Computed values

Q: What does DFT-r2SCAN give for GeRu₂O₅ [No. 31]?
A: The mean atomic volume is 10 Å^3/atom.

Task: estimate the r²SCAN+rVV10 result for Al2Se3 [P2/m].
Answer: net magnetization 0.0 μ_B/atom

Q: What does r²SCAN+rVV10 give for Bi₂PN [No. 1]?
A: The mass per unit volume is 7.73 g/cc, the formation energy ΔEcp relative to the most competing phases is 101 meV per atom, the cohesive energy is 3.44 eV/atom and the DOS(EF) is 0.11 per eV per atom.

Task: estimate the DFT-HSE06 result for RbBaNbO₄ [No. 62].
Answer: computed minimum direct band gap 5.87 eV

Q: What does DFT-r2SCAN give for Ta₂Cu [No. 139] (nonmagnetic calculation)?
A: The mean atomic volume is 16 Å^3/atom.

Task: estimate the DFT-r2SCAN result for W₃CrPt₈ [No. 65].
Answer: computed E_gap 0.0 eV

Task: estimate the r²SCAN+U result for Mn₃F₈ [No. 2].
Answer: elastic shear modulus 24 GPa and modulus of elasticity in tension 60 GPa

Task: estimate the DFT-r2SCAN result for Ca₂La₄Ni₃N₆ [No. 139].
Answer: compression modulus 115 GPa

Task: estimate the DFT-r2SCAN result for Sc₂ZrTaN₅ [No. 2].
Answer: mean atomic volume 11 Å^3/atom

Task: estimate the r²SCAN+rVV10 result for ZrSnSiO₆ [No. 33].
Answer: enthalpy of formation -2.7 eV/atom

Q: What does r²SCAN+rVV10 give for Sr₂C₂S [No. 166]?
A: The enthalpy of formation is -1.0 eV/atom.

Task: estimate the DFT-r2SCAN result for TaPd2Ge3 [I4/mmm].
Answer: mean atomic volume 16 Å^3/atom

Task: estimate the spin-polarised G₀W₀@HSE06 result for Ag₂RhCO₂F₆ [No. 2] (start: HSE06).
Answer: onset of empty d states above EC in HSE06-based G0W0 0.00 eV

Task: estimate the DFT-r2SCAN result for the (131) surface plane of LaCoSi₂ [No. 63].
Answer: γ_surf 1.2 J m⁻²

Q: What does r²SCAN+U give for TiO [P-62m]?
A: The elastic shear modulus is 134 GPa and the modulus of elasticity in tension is 325 GPa.

Q: What does DFT-r2SCAN give for K₄GeO₃(NH₂)₂ [No. 14]?
A: The mass per unit volume is 2.51 g/cc, the formation energy ΔEcp relative to the most competing phases is 1 meV per atom and the cohesive energy is 3.57 eV/atom.

Q: What does r²SCAN+U give for NaBaTi₄VTcO₁₄ [No. 146]?
A: The computed E_gap is 0.6 eV.

Q: What does the learned potential PET-MAD, at its own relaxed structure and not DFT's give for W₃SiN₆ [No. 8]?
A: The equilibrium volume predicted by a machine-learned interatomic potential is 11.17 Å^3/atom, the formation energy from a machine learning potential at its own optimized geometries is -0.435 eV/atom and the machine-learned force field energy above the hull of competing phases at MLFF-optimised geometries is 244 meV per atom.

Task: estimate the HSE06+D3 result for Mg₉Sb₄As₂ [No. 12].
Answer: enthalpy of formation -0.5 eV/atom

Task: estimate the DFT-HSE06 result for MnRuO₄ [No. 109].
Answer: HSE06-calculated average altermagnetic (AM) splitting of opposite-spin bands 0.145 eV

Task: estimate the r²SCAN+rVV10 result for LiAuSe₂ [No. 12].
Answer: mean atomic volume 22 Å^3/atom

Q: What does DFT-r2SCAN give for Pt₂SiAs [No. 11]?
A: The enthalpy of formation is -0.5 eV/atom.

Q: What does diffusion Monte Carlo on cohesion (with LDA's fixed nodes, against r²SCAN) give for boron subarsenide (B₆As)?
A: The DMC correction to E_coh is -0.13 eV/atom.

Q: What does DFT-r2SCAN give for NiIrCu [No. 129]?
A: The enthalpy of formation is 0.0 eV/atom.